Crystal & Space group & System & Method & Calculated band gap Eg [eV] \\
\hline
Pb4Ni3Pt2 & P3m1, trigonal & pressure: 9 GPa & DFT-PBEsol & 0.00 \\